First-principles data

Cs3TaO8 (I-42m, #121) by LDA -> volume 17.2 Å³ per atom